Computed values

Within harmonic transition-state theory on rev-vdW-DF2, cyclo[C(CH2CH3)CH2CH2CHCHCH]* → cyclo[C(CH2CH3)CH2CHCHCHCH]* + H* on Ru(10-11) (remark: this method missed its lab check on barriers) is found to have a log10 of the forward rate constant in s⁻¹ (200 °C) of 13.0, a log10 of the forward rate constant in s⁻¹ (300 °C) of 13.1, a log10 of the forward rate constant in s⁻¹ (400 °C) of 13.1, a log10 of the backward rate constant in s⁻¹ (300 °C, per site at unit coverages) of 6.9 and a log10 of the reaction probability per collision from the gas (300 °C) of 0.0.